Formula	Space group	Case	Functional	Electron affinity [eV]
SrS3	Aea2	(011) surface, ending in S over 2 S, from the bulk band edges	hybrid DFT (HSE06)	2.82
AgCrF7	Pnma	(010) surface, ending in 2 F over AgCrF3, from the bulk band edges	hybrid DFT (HSE06)	7.27
baddeleyite-type TaON	-	(11-1) surface plane, outermost layer O, subsurface N, from the bulk band edges	DFT (r2SCAN)	4.44
CdIn2SiAs4	I-42m	(102) surface plane, outermost layer As, subsurface CdIn2SiAs2, from the bulk band edges	hybrid DFT (HSE06)	4.39
AgCdInSe3	Cm	(010) surface plane, outermost layer AgCdInSe3, subsurface AgCdInSe3, from the bulk band edges	hybrid DFT (HSE06)	5.00
CsCu5Se3	Pmma	(001) surface plane, outermost layer Cs, subsurface 2 Se, from the bulk band edges	hybrid DFT (HSE06)	1.63
samsonite (Ag4MnSb2S6)	-	(001) surface plane, outermost layer S, subsurface Sb, from the bulk band edges	DFT (r2SCAN)	3.97
ZnInON	Pmc2_1	(010) surface plane, outermost layer InO, subsurface ZnN, from the bulk band edges	DFT (r2SCAN)	4.69
SrNi4O8	R-3m	(01-15) surface plane, outermost layer 2 O, subsurface 2 Ni, from the bulk band edges	r2SCAN+U	6.08
SrHf4(AsO4)6	R-3	(10-14) surface plane, outermost layer O, subsurface Hf2O2, from the bulk band edges	hybrid DFT (HSE06)	2.25
cotunnite-type CaH2	Pnma	(001) surface plane, outermost layer H, subsurface Ca, from the bulk band edges	hybrid DFT (HSE06)	1.11
scheelite-type SrMoO4	I4_1/a	(101) surface plane, outermost layer Sr, subsurface O, from the bulk band edges	DFT (r2SCAN)	1.87
SrIr2P2	P3221	(0001) surface, ending in P over SrIr, from the bulk band edges	DFT (r2SCAN)	3.29
α-SrMnO3	P6_3/mmc	(10-11) surface plane, outermost layer SrO2 (out of SrO3), subsurface Sr, from the bulk band edges	r2SCAN+U	2.63
Ag2PdO2	Immm	(001) surface plane, outermost layer AgO, subsurface Pd, from the bulk band edges	hybrid DFT (HSE06)	4.33
CuAlTeSe	I2_12_12_1	(101) surface plane, outermost layer Se, subsurface Al, from the bulk band edges	hybrid DFT (HSE06)	4.03
CaGa2O4	Pna2_1	(100) surface plane, outermost layer O (out of 3 O), subsurface 2 O (out of 3 O) and CaO, from the bulk band edges	hybrid DFT (HSE06)	2.86
HfV2MoO6	R3	(11-20) surface, ending in O over O, O and HfV2Mo, from the bulk band edges	hybrid DFT (HSE06)	3.10
C4H8CuN4O8	C2/c	(110) surface plane, outermost layer 2 H, subsurface O, from the bulk band edges	hybrid DFT (HSE06)	3.18
AgCuAl2Te4	I-4	(102) surface plane, outermost layer AgCuAl2Te3, subsurface Te, from the bulk band edges	r2SCAN+rVV10	3.58
Co2IrO6	P42/mnm	(101) surface, ending in O over Co, O and O, from the bulk band edges	hybrid DFT (HSE06)	5.45
NH4Ga(NH3)F4	C2/m	(110) surface plane, outermost layer H, subsurface H and NH2, from the bulk band edges	hybrid DFT (HSE06)	0.78
YRhO3	Pnma	(001) surface plane, outermost layer 2 O, subsurface O, from the bulk band edges	DFT (r2SCAN)	3.65
LuRu3O9	P2_1/m	(001) surface plane, outermost layer O, subsurface 2 Ru, from the bulk band edges	hybrid DFT (HSE06)	4.99